EAM (force field) run on tetragonal intermetallic Ti₄NiAg (P4/mmm, no. 123) finished: incompressibility = 105 GPa
SevenNet-l3i5 (machine-learned potential) run on tetragonal Ca₂MgSe₇Si₂ (P4̄2₁m, no. 113) finished: lowest zone-centre optic mode frequency (negative when imaginary) = 16.91 cm⁻¹
rev-vdW-DF2 run on trigonal Mo₂NbS₃Se₃ (P3m1, no. 156) finished: cell volume per atom = 19 Å^3/atom
PET-OMat-S (machine-learned potential) run on Sr2Cu6Sn (C2/m) finished: lowest zone-centre optic mode frequency (negative when imaginary) = 68.23 cm⁻¹